Simulation summary

Task: estimate the PBE result for the (110) SrAg2 surface (Imma) (10.3 Å film).
Answer: γ_surf 0.69 J m-2